When the vacancy–phosphorus complex (V_C–P_C) in 4H-silicon carbide (C(k) and C(k) sites, total magnetization 0 μ_B (q = +3) and 1 μ_B (q = +2)) is calculated with DD-r2SCAN + one-dimensional multiphonon theory with HSE06 coupling (remark: the pair isn't bound at some charges; the repulsion is overstated; such values missed their lab check badly, and real capture can be far faster), the direct multiphonon hole capture cross-section at room temperature, charge state +2 is 5.8e-20 cm².